Formula  Symmetry  System  Method  Remark  Result  measured
tetragonal InCuFe$_{2}$Se$_{4}$  I$\bar{4}$2m  cadmium at the indium position ($\mathrm{Cd_{In}}$), 1 in every 4 substituted  HSE06  doubtful: the run may have ended in a false, metastable or unconverged electronic or spin state  calculated widest DOS gap near the Fermi level E$_{F}$ 1.558 eV; calculated gap between the highest occupied and lowest unoccupied levels 0.000 eV  -
cubic ZrNbAl$_{4}$  F$\bar{4}$3m  neutral niobium-site vacancy ($\mathrm{V_{Nb}}$), 24-atom host supercell  r²SCAN  -  average nearest-neighbor outward relaxation at the defect site 0.028 Å; maximum host-atom displacement 0.038 Å  -
monoclinic Pb$_{3}$SnSSe$_{3}$  Cm  -  PET-OMat-S (machine-learned potential)  -  arithmetic mean of the Voigt and Reuss shear moduli 18.45 GPa; Hill-averaged Young's modulus 47.10 GPa; isotropic Poisson ratio (VRH) 0.277; aggregate compressional wave velocity V$_{P}$ 2.869 km s⁻¹; transverse wave speed c$_{T}$ in a polycrystalline solid 1.595 km s⁻¹; Debye temperature from elastic constants 172.3 K  -
SrMg2Rh  Cmcm  In substituting for Mg, 1 in 16  PBEsol  -  density of states N(E) averaged over approximately E$_{F}$ ± 0.4 eV 0.523 states/eV per atom  -
inverse spinel CuGa$_{2}$O$_{4}$  Imma  silicon at the gallium position ($\mathrm{Si_{Ga}}$) (4-fold site), 1 in every 8 substituted  r²SCAN0  doubtful: the cell isn't fully relaxed  calculated widest DOS gap near the Fermi level E$_{F}$ 2.020 eV; calculated gap between the highest occupied and lowest unoccupied levels 0.000 eV; total magnetic moment per cell 3 μ_B; maximum local spin moment 0.798 μ_B  CuGa2O4 (amorphous): optical gap = 3.59 eV (film, as-deposited by RF sputtering, not crystallized, Tauc plot)
monoclinic BaAgBiS₃ (001) surface  P2₁/m  thickness t = 8.8 Å  HSE06  -  calculated smallest valence-to-conduction band gap at the same k-point 2.607 eV  -
rhombohedral Sc$_{4}$RhPd$_{2}$Ag  R$\bar{3}$m  (10$\bar{1}$0) surface, d$_{slab}$ = 4.0 Å  r²SCAN  -  density of states N(E) averaged over approximately E$_{F}$ ± 0.2 eV 0.747 states/eV per atom  -
WO3  Pbcn  -  r²SCAN  -  calculated widest DOS gap near the Fermi level E$_{F}$ 1.938 eV; calculated gap between the highest occupied and lowest unoccupied levels 1.938 eV  WO3 (phase not stated): band gap = 2.7 eV (indirect, approximate)
tetragonal HfRh$_{2}$Cu  P4/mmm  neutral hafnium on the copper site ($\mathrm{Hf_{Cu}}$), 32-atom host supercell  r²SCAN  -  average nearest-neighbor outward relaxation at the defect site 0.062 Å; maximum host-atom displacement 0.176 Å  -
Sn3Si4Ge7  R3  neutral Si vacancy (site 1 of 2), 28-atom cell  r²SCAN  -  average nearest-neighbor outward relaxation at the defect site -0.198 Å; maximum host-atom displacement 0.318 Å  -
NbGeC2  P3m1  Ta substituting for Nb (site 2 of 4), 25% Ta  r²SCAN  -  a-axis length 3.302 Å; length of lattice vector c 22.27 Å; average distance from the dopant site to its 4 nearest neighbors 2.064 Å; change in average atomic volume -0.076 %  -
monoclinic AgAlSe$_{2}$O$_{8}$  C2/m  indium at the aluminum position ($\mathrm{In_{Al}}$), 1 in every 4 substituted  SevenNet-0+D3(BJ) (machine-learned potential)  -  substitution energy 3.66 eV  -
orthorhombic Ru$_{2}$AgCu$_{3}$  Amm2  (110) surface, d$_{slab}$ = 4.4 Å  PET-OMat-S (machine-learned potential)  -  surface energy per unit area 1.18 J/m^2  -
Cu4Zn2SiGeS8  Amm2  -  PBEsol  -  ΔH$_{f}$ -0.54 eV atom⁻¹  -
orthorhombic WAlO$_{4}$  Cmmm  (100) surface, d$_{slab}$ = 9.5 Å  r²SCAN+SOC  -  electron work function 7.28 eV  -
hexagonal Zr$_{6}$GaAl  P$\bar{6}$m2  neutral zirconium-site vacancy ($\mathrm{V_{Zr}}$) (site 1 of 2), 24-atom host supercell  r²SCAN  -  density of states N(E) averaged over approximately E$_{F}$ ± 0.4 eV 0.888 states/eV per atom  -
orthorhombic Sr$_{2}$AuGe$_{3}$  Fmmm  zinc at the gold position ($\mathrm{Zn_{Au}}$), 1 in every 4 substituted  r²SCAN  -  a-axis length 8.659 Å; length of lattice vector b 9.316 Å; length of lattice vector c 14.87 Å; average distance from the dopant site to its 3 nearest neighbors 2.450 Å; change in average atomic volume -0.220 %  -
hexagonal Hf$_{2}$V$_{3}$Fe  P6$_{3}$/mmc  -  PBEsol  -  elastic stiffness constant C$_{33}$ 271.4 GPa; elastic stiffness constant C$_{44}$ 40.71 GPa; isotropic Poisson ratio (VRH) 0.356; aggregate compressional wave velocity V$_{P}$ 4.938 km s⁻¹; transverse wave speed c$_{T}$ in a polycrystalline solid 2.336 km s⁻¹; Debye temperature from elastic constants 316.8 K  -
rhombohedral AgLaO$_{2}$  R$\bar{3}$m  -  SevenNet-0 (machine-learned potential)  -  bulk modulus K 86 GPa  -
Ag2SnSbTe4  P2/m  Mn substituting for Sb, 1 in 4  HSE06  -  total magnetic moment per cell 4.412 μ_B; maximum local spin moment 4.642 μ_B  -
B4 ZnO  -  tellurium at the zinc position ($\mathrm{Te_{Zn}}$), 1 in every 18 substituted  evGW0@r²SCAN  -  calculated gap between the highest occupied and lowest unoccupied levels 1.512 eV  -
orthorhombic Sc$_{2}$Se  Pnma  (100) surface, d$_{slab}$ = 14.4 Å  r²SCAN  -  density of states N(E) averaged over approximately E$_{F}$ ± 0.2 eV 0.974 states/eV per atom  -
monoclinic MnBiS$_{2}$Br  C2/m  neutral manganese-site vacancy ($\mathrm{V_{Mn}}$) (next to 4 Br and 2 S), 30-atom host supercell  PBEsol  not the ground state  total magnetic moment per cell 23 μ_B; maximum local spin moment 4.177 μ_B  -
orthorhombic Y$_{2}$ScRh$_{3}$  Cmmm  -  PBEsol  -  bulk modulus K 130 GPa  -